First-principles data

the silver aluminum telluride AgAl5Te8 in P-42m was studied in r²SCAN+rVV10, where its average on-site force constant of Ag equals 56 N/m, its average on-site force constant of Al equals 131 N/m and its average on-site force constant of Te equals 111 N/m. GdCr3B4O12 in R32 was studied in r²SCAN+U, where its average on-site force constant of Gd equals 193 N/m, its average on-site force constant of Cr equals 384 N/m, its average on-site force constant of B equals 613 N/m and its average on-site force constant of O equals 356 N/m. the strontium ruthenium oxide Sr2Ru7O18 in P-1 was studied in DFT (r2SCAN), where its average on-site force constant of Sr equals 56 N/m, its average on-site force constant of Ru equals 484 N/m and its average on-site force constant of O equals 211 N/m. Within DFT (r2SCAN), Cr6GaAl intermetallic in Pm-3 is found to have an average on-site force constant of Cr of 117 N/m, an average on-site force constant of Ga of 133 N/m and an average on-site force constant of Al of 146 N/m. the strontium zirconium oxide Sr4Zr4O11 in P1 was studied in DFT (r2SCAN), where its average on-site force constant of Sr equals 97 N/m, its average on-site force constant of Zr equals 325 N/m and its average on-site force constant of O equals 157 N/m. Mg2TaN3 in Cmc21 was studied in DFT (r2SCAN), where its average on-site force constant of Mg equals 158 N/m, its average on-site force constant of Ta equals 645 N/m and its average on-site force constant of N equals 280 N/m. Within DFT (r2SCAN), Cu3NbTeSe3 in R3m is found to have an average on-site force constant of Cu of 75 N/m, an average on-site force constant of Nb of 331 N/m, an average on-site force constant of Te of 138 N/m and an average on-site force constant of Se of 144 N/m. Ni4Y3B4C3 in I4/mmm was studied in DFT (r2SCAN), where its average on-site force constant of Y equals 172 N/m, its average on-site force constant of Ni equals 184 N/m, its average on-site force constant of B equals 224 N/m and its average on-site force constant of C equals 282 N/m. the silver mercury aluminum sulfide AgHg2AlS4 in I-42m was studied in DFT (r2SCAN), where its average on-site force constant of Ag equals 42 N/m, its average on-site force constant of Hg equals 66 N/m, its average on-site force constant of Al equals 193 N/m and its average on-site force constant of S equals 131 N/m. the cadmium beryllium selenide Cd3BeSe4 in P-43m was studied in r²SCAN+rVV10, where its average on-site force constant of Cd equals 94 N/m, its average on-site force constant of Be equals 92 N/m and its average on-site force constant of Se equals 127 N/m. the lanthanum manganese gallium sulfide La3MnGaS7 in P63 was studied in DFT (r2SCAN), where its average on-site force constant of La equals 110 N/m, its average on-site force constant of Mn equals 73 N/m, its average on-site force constant of Ga equals 190 N/m and its average on-site force constant of S equals 107 N/m. Within r²SCAN+rVV10, Fe2TaTe3 in P21/m is found to have an average on-site force constant of Fe of 137 N/m, an average on-site force constant of Ta of 169 N/m and an average on-site force constant of Te of 126 N/m.